First-principles data

tetragonal HfCrCN (space group No. 123) by MACE-MPA-0 (machine-learned potential) (remark: without LO-TO splitting) -> highest-frequency Γ mode without LO–TO splitting 594 1/cm
L10 VIr (space group P4/mmm), +1.5% biaxial strain in the (001) plane, other dimensions held by DFT-PBE (remark: without LO-TO splitting) -> highest-frequency Γ mode without LO–TO splitting 207 1/cm